Computed values

HSE06, on r2SCAN's cells run on Rb2K4CdP2Te (R-3m, rhombohedral) finished: linear pressure coefficient of Eg from HSE06 = 140 meV per GPa, HSE06 hydrostatic gap deformation potential ∂Eg/∂ln V = -2.25 eV